Computed values

Sc$_{4}$ZrAg in P4/mmm, ε$_{biax}$ = +0.8% in the (001) plane | hybrid DFT (HSE06) | electronic density of states near the Fermi level (within about 0.2 eV): 0.829 states/eV per atom | energy relative to the unstrained structure: 1.124 meV per atom | average of the two in-plane principal stresses (tension taken as positive): 0.887 GPa
zinc telluride in F$\bar{4}$3m, applied [110]–[001] shear of +1.2% | DFT (LDA) | calculated bandgap: 1.0 eV; vs observed: unstrained ZnTe (F-43m): band gap 2.26 eV (bulk)
HfTaAl in P6$_{3}$/mmc | PET-OMAD-S (machine-learned potential) | VRH shear modulus G: 60.56 GPa | aggregate Young's modulus Y (VRH): 158.1 GPa | elastic stiffness c11: 226.5 GPa | elastic stiffness c12: 130.1 GPa | elastic stiffness c13: 44.25 GPa | elastic stiffness c33: 327.6 GPa
L12 FePt$_{3}$ | PBEsol+SOC (remark: not the ground state) | electronic density of states near the Fermi level (within about 0.2 eV): 1.148 states/eV per atom | largest local magnetic moment (spin contribution): 3.211 μ_B | highest atom-resolved orbital moment m$_{L}$ in absolute value: 0.079 μ_B; vs observed: ordered moment 3.3 μB (Cu3Au type, for Fe, 0 K, saturation moment)